compound & symmetry & theory & net spin moment [μB/atom] \\
\hline
Cl2 Te1 & C2 & r2SCAN+rVV10 & 0.0 \\
Ir2 Na1 O6 & P3̄1m & r2SCAN meta-GGA & 0.0 \\